Simulation summary

formula, symmetry, functional, remark, result
Ca2MgTeO6, C2/m, r²SCAN, doubtful, hole mass (harmonic mean over directions) 1.785 m_e
LiGaSe2, I-42d, PBEsol, -, hole mass (harmonic mean over directions) 0.430 m_e; shear modulus (Hill average) 17.07 GPa; Young's modulus (Hill average) 44.63 GPa; elastic constant C11 54.11 GPa; elastic constant C12 25.57 GPa; elastic constant C13 34.09 GPa
TiSi4C5, P3m1, PBEsol, -, hole mass (harmonic mean over directions) 0.744 m_e; shear modulus (Hill average) 89.70 GPa; Young's modulus (Hill average) 235.3 GPa; elastic constant C11 432.7 GPa; elastic constant C12 112.8 GPa
RbTlInNbTe₄, I222, r²SCAN, doubtful, hole mass (harmonic mean over directions) 0.509 m_e
InGa₇Sb₈, F-43m, HSE06, -, hole mass (harmonic mean over directions) 0.077 m_e; energy of mixing from InSb and GaSb in the F-43m structure 10.40 meV/atom
Ba4Ge2SeS7, P1, r²SCAN, doubtful, hole mass (harmonic mean over directions) 0.599 m_e
Cd2Mg2SSe3, P3m1, LDA, -, hole mass (harmonic mean over directions) 0.365 m_e; shear modulus (Hill average) 16.01 GPa; Young's modulus (Hill average) 43.86 GPa; elastic constant C11 79.46 GPa; elastic constant C12 48.50 GPa
MgSc₂O₄, Cmce, HSE06, doubtful, hole mass (harmonic mean over directions) 1.959 m_e
SnHgS₂, R3m, GLLB-SC, -, hole mass (harmonic mean over directions) 0.787 m_e
MgSnF6, Fm-3m, LAK, doubtful, hole mass (harmonic mean over directions) 2.724 m_e
BaPb₃F₈, Pm-3m, TASK, -, hole mass (harmonic mean over directions) 4.316 m_e
Na₂AuPO₄, I-42m, PBEsol, -, hole mass (harmonic mean over directions) 1.633 m_e
KCdClBr2, P21/m, r²SCAN, doubtful, hole mass (harmonic mean over directions) 3.024 m_e
Cu₂ZnI₄, I-42m, r²SCAN, -, hole mass (harmonic mean over directions) 0.699 m_e
Y2In2GaN5, R-3m, PBEsol, -, hole mass (harmonic mean over directions) 0.655 m_e; shear modulus (Hill average) 70.65 GPa; Young's modulus (Hill average) 187.2 GPa; elastic constant C11 310.1 GPa; elastic constant C12 135.8 GPa
Sc2GaAlN4, P4mm, r²SCAN, -, hole mass (harmonic mean over directions) 0.392 m_e
Mg6Te5S, Pm, r²SCAN, -, hole mass (harmonic mean over directions) 0.572 m_e; highest zone-centre vibration of the computed cell 326.1 cm⁻¹; energy of mixing from MgS and MgTe in the R3m structure 27.31 meV/atom
CsK₂Ag₃C₆, C2/m, r²SCAN+rVV10, -, hole mass (harmonic mean over directions) 0.991 m_e
Mg2ZrO4, C2/m, PBEsol, -, hole mass (harmonic mean over directions) 0.923 m_e; shear modulus (Hill average) 59.11 GPa; Young's modulus (Hill average) 154.8 GPa; Poisson's ratio (Hill average) 0.309; longitudinal speed of sound in a polycrystal 7.548 km/s; transverse speed of sound in a polycrystal 3.966 km/s
NaYBi₂O₆, R3, BLYP, -, hole mass (harmonic mean over directions) 1.866 m_e
BaCaScNbO₆, F-43m, LDA, doubtful, hole mass (harmonic mean over directions) 1.308 m_e
HgAlPSe, R3m, r²SCAN, -, hole mass (harmonic mean over directions) 0.229 m_e
GdSc₅TeO₁₂, P1, HISS, doubtful, hole mass (harmonic mean over directions) 2.646 m_e
NaLaBi₂O₆, R3, r²SCAN, -, hole mass (harmonic mean over directions) 1.112 m_e
BAl₄As₄Sb, I-4m2, PBEsol, doubtful: the gap is so narrow that the bands may be inverted, hole mass (harmonic mean over directions) 0.358 m_e
YLu2ScO6, P1, r²SCAN, doubtful, hole mass (harmonic mean over directions) 1.724 m_e
HfSiGe₂O₈, Pmmm, r²SCAN, -, hole mass (harmonic mean over directions) 1.832 m_e
PbCd4Se5, Imm2, LDA, -, hole mass (harmonic mean over directions) 2.129 m_e
ZrTi₃N₄O₂, Amm2, PBEsol, doubtful: it relaxed to a cell whose proportions differ from the given one's by over 8%, hole mass (harmonic mean over directions) 0.503 m_e; shear modulus (Hill average) 41.50 GPa; Young's modulus (Hill average) 115.2 GPa; highest zone-centre vibration of the computed cell 874.9 cm⁻¹; energy of mixing from Zr2N2O and Ti2N2O in the I4/mmm structure 22.75 meV/atom; Poisson's ratio (Hill average) 0.388
HfSnPtS6, P312, BEEF-vdW, doubtful, hole mass (harmonic mean over directions) 1.471 m_e
Y₃Sc₂Al₂N₇, R-3m, r²SCAN, -, hole mass (harmonic mean over directions) 0.473 m_e
MgHg2Zn5Te8, P3m1, r²SCAN, -, hole mass (harmonic mean over directions) 0.228 m_e